## non-crystalline In–Ga–Zn oxide with [In]:[Ga]:[Zn] = 3:2:1, O atom (bonded to 2 In and 1 Ga at 1.81 to 2.16 Å), defect-free, quenched sample 3
LAK on r2SCAN geometries results
remark: such values missed their lab check; a learned potential made the glass
¹⁷O NMR quadrupolar coupling parameter C_Q: 4.95 MHz

## non-crystalline In–Ga–Zn oxide with [In]:[Ga]:[Zn] = 1:4:1, O atom (bonded to 1 In and 2 Ga; 3.68 Å from the defect) at an O vacancy (charge +2; the missing O was bonded to 2 In and 1 Ga; nearest metals In at 2.3 Å, Ga at 2.7 Å, In at 2.8 Å, Ga at 3.1 Å and Ga at 3.3 Å)
r²SCAN results
remark: such values missed their lab check; a learned potential made the glass
¹⁷O NMR quadrupolar coupling parameter C_Q: 4.87 MHz
quadrupolar asymmetry: 0.72

## amorphous Ga-Zn oxide (Ga:Zn = 5:1), O atom (bonded to 3 Ga; 3.76 Å from the defect) at interstitial H (charge +1; as a hydroxyl; nearest metals Ga at 2.5 Å, Ga at 2.6 Å, Ga at 3.1 Å, Ga at 3.4 Å and Ga at 3.5 Å)
r²SCAN results
remark: such values missed their lab check; a learned potential made the glass
¹⁷O NMR quadrupolar coupling parameter C_Q: 5.61 MHz
quadrupolar asymmetry: 0.83

## amorphous In-Ga oxide (In:Ga = 2:1), O atom (bonded to 3 In and 1 Ga at 2.00 to 2.29 Å), defect-free, quenched sample 6
LAK on r2SCAN geometries results
remark: such values missed their lab check; a learned potential made the glass
¹⁷O NMR quadrupolar coupling parameter C_Q: 0.86 MHz

## amorphous indium-zinc oxide (2:1 In:Zn), O atom (bonded to 2 In and 1 Zn; 2.66 Å from the defect) at interstitial H (charge +1; as a hydroxyl; nearest metals In at 2.6 Å, In at 2.6 Å, In at 2.6 Å, In at 2.7 Å and Zn at 2.8 Å)
r²SCAN results
remark: such values missed their lab check; a learned potential made the glass; includes a lasting rearrangement of the glass
¹⁷O NMR quadrupolar coupling parameter C_Q: 5.21 MHz
quadrupolar asymmetry: 0.52

## amorphous In-Ga oxide (In:Ga = 3:1), O atom (bonded to 2 In and 1 Ga; to 3 In and 1 Ga without the defect; 2.70 Å from the defect) at an O vacancy (charge +2; the missing O was bonded to 2 In and 1 Ga; nearest metals Ga at 2.1 Å, In at 2.5 Å, In at 2.7 Å, In at 3.1 Å and In at 3.2 Å)
HSE06 on r2SCAN geometries results
remark: such values missed their lab check; a learned potential made the glass; the sign means little, as η is near 1
¹⁷O NMR quadrupolar coupling parameter C_Q: 5.25 MHz

## non-crystalline In–Ga–Zn oxide with [In]:[Ga]:[Zn] = 2:3:1, O atom (bonded to 2 In and 1 Ga; 3.15 Å from the defect) at an O vacancy (charge 0; the missing O was bonded to 2 In and 2 Ga; nearest metals Ga at 1.7 Å, In at 1.9 Å, Ga at 2.6 Å, In at 2.7 Å and Ga at 3.6 Å)
LAK on r2SCAN geometries results
remark: such values missed their lab check; a learned potential made the glass
¹⁷O NMR quadrupolar coupling parameter C_Q: 4.48 MHz

## amorphous In-Zn oxide (In:Zn = 1:2), O atom (bonded to 1 In and 3 Zn; 2.81 Å from the defect) at interstitial H (charge +1; as a hydroxyl; nearest metals Zn at 2.4 Å, Zn at 2.5 Å, Zn at 2.6 Å, In at 2.7 Å and Zn at 3.0 Å)
LAK on r2SCAN geometries results
remark: such values missed their lab check; a learned potential made the glass
¹⁷O NMR quadrupolar coupling parameter C_Q: 1.94 MHz

## InGaZnO4 quenched into the amorphous state at 3 K ps⁻¹, O atom (bonded to 1 In, 1 Ga and 2 Zn; 2.81 Å from the defect) at an O vacancy holding one H (charge -1; as H on metal; the missing O was bonded to 2 In and 1 Zn; nearest metals In at 1.8 Å, In at 1.9 Å, Zn at 2.2 Å, Ga at 3.3 Å and Zn at 3.5 Å)
LAK on r2SCAN geometries results
remark: such values missed their lab check; a learned potential made the glass; it may ionize in a larger cell; metals trap two of the electrons, and in HSE06 such forms are almost never as stable as charge +1
¹⁷O NMR quadrupolar coupling parameter C_Q: 2.45 MHz

## amorphous gallium-zinc oxide (2:1 Ga:Zn), O atom (bonded to 3 Ga; 3.74 Å from the defect) at interstitial H (charge -1; as a hydroxyl; nearest metals Zn at 2.3 Å, Ga at 2.4 Å, Zn at 2.9 Å, Ga at 2.9 Å and Ga at 3.1 Å)
r²SCAN results
remark: such values missed their lab check; a learned potential made the glass; metals trap two of the electrons; includes a lasting rearrangement of the glass
¹⁷O NMR quadrupolar coupling parameter C_Q: 5.33 MHz
quadrupolar asymmetry: 0.56

## non-crystalline In–Ga–Zn oxide with [In]:[Ga]:[Zn] = 2:1:3, O atom (bonded to 2 In and 2 Zn; 3.77 Å from the defect) at interstitial H (charge +1; as a hydroxyl; nearest metals Ga at 2.4 Å, In at 2.5 Å, Zn at 2.6 Å, Zn at 2.7 Å and In at 3.2 Å)
r²SCAN results
remark: such values missed their lab check; a learned potential made the glass; includes a lasting rearrangement of the glass
¹⁷O NMR quadrupolar coupling parameter C_Q: -3.34 MHz
quadrupolar asymmetry: 0.61

## amorphous In-Zn oxide (In:Zn = 5:1), O atom (bonded to 2 In and 2 Zn; 2.96 Å from the defect) at interstitial H (charge -1; as a hydroxyl; nearest metals Zn at 2.3 Å, Zn at 2.6 Å, In at 2.7 Å, In at 2.7 Å and In at 3.0 Å)
r²SCAN results
remark: such values missed their lab check; a learned potential made the glass; it may ionize in a larger cell; metals trap two of the electrons, and in HSE06 such forms are almost never as stable as charge +1; includes a lasting rearrangement of the glass
¹⁷O NMR quadrupolar coupling parameter C_Q: -1.45 MHz
quadrupolar asymmetry: 0.82